DFT-r2SCAN predicts that tetragonal Ag2HgGeSe4 (I-42m, no. 121) has a shear modulus of 13 GPa and a Young's modulus of 36 GPa.

the RPA on formation and cohesion (on r²SCAN's orbitals) gives orthorhombic Zr3S4 (Cmmm, no. 65) a cohesive energy by the RPA of 5.87 eV per atom.

r²SCAN+U gives Gd2Ni2O5 (P4/mmm) a net moment of 0.00 μB/atom.

DFT-r2SCAN predicts that tetragonal MnGaGe (P4/nmm, no. 129) has a shear modulus of 43 GPa and a Young's modulus of 108 GPa.

DFT-r2SCAN predicts that hexagonal CaRh6Ge3Sb (P-6m2, no. 187) has a density of 9.32 g/cm³, an energy above competing phases of 22 meV/atom, a cohesive energy of 5.09 eV/atom and a states at Fermi level of 0.32 per eV per atom.

r²SCAN+rVV10 predicts that RbBaBr3 (R3c) has a bulk modulus of 15 GPa.

r²SCAN+rVV10 gives AcOF (F-43m) an energy of formation of -4.14 eV/atom.

DFT-r2SCAN gives rhombohedral Ni2ScSbO6 (R3, no. 146) a density of 5.84 g/cm³, an energy above competing phases of -3 meV/atom and a cohesive energy of 5.30 eV/atom.

DFT-r2SCAN predicts that a cubic Co2MnSn(331) slab (F-43m, no. 216) has a surface energy of 1.18 J/m2.

DFT-r2SCAN gives rhombohedral CaSn(BO3)2 (R-3, no. 148) a density of 4.17 g/cm³, an energy above competing phases of -16 meV/atom and a cohesive energy of 6.11 eV/atom. As measured, it has a density of 4.2 g/cm³ (nordenskiöldine).

DFT-HSE06 gives hexagonal KAs4O6(N3) (P6/mmm, no. 191) a computed band gap of 4.12 eV.

DFT-HSE06 predicts that tetragonal LiAgAl2Se4 (I-4, no. 82) has a computed band gap of 3.13 eV.

r²SCAN+rVV10 predicts that tetragonal LiMgSbO4 (P4_122, no. 91) has a bulk modulus of 106 GPa.

DFT-r2SCAN predicts that a hexagonal ThFe4Co(11-20) slab (P-6m2, no. 187) has a surface energy of 1.95 J/m2.

revTPSS gives B2 CoBe a net moment of 0.17 μB/atom.

DFT-r2SCAN predicts that monoclinic Ca2PdGa3 (Cm, no. 8) has a net moment of 0.00 μB/atom.

DFT-r2SCAN predicts that Ba2AgScO4 (P4/mmm) has a shear modulus of 36 GPa and a Young's modulus of 95 GPa.

DFT-r2SCAN gives tetragonal Li2CaSiO4 (I-42m, no. 121) a density of 2.97 g/cm³ and an energy above competing phases of -19 meV/atom.

r²SCAN+rVV10 gives cubic ordered HgSe0.875S0.125 (F-43m, no. 216) an energy of formation of -0.22 eV/atom.

DFT-PBEsol predicts that Cr3AlC2 MAX phase has a volume of 10.0 Å³/atom.

DFT-r2SCAN gives an orthorhombic BaO3(120) slab (Aea2, no. 41) (remark: may be polar) a surface energy of 0.66 J/m2.

DFT-HSE06 predicts that orthorhombic BaIn2Te4 (Cccm, no. 66) has a computed least direct gap of 1.84 eV and a computed band gap with spin-orbit coupling of 1.40 eV.

DFT-r2SCAN gives rhombohedral CuGePSe (R3m, no. 160) a volume of 20.3 Å³/atom.

PBEsol+DMFT at 600 K predicts that Sc2TiN3 (C2/m) has a magnetic ions' share of the states at the poorer edge of the gap by DMFT, taken as 0 if there is no gap or a wide band sets it of 0.00 %.